Computed values

1. trigonal SrMnWO6 in P312: TM net magnetic moment 0.33 μB per atom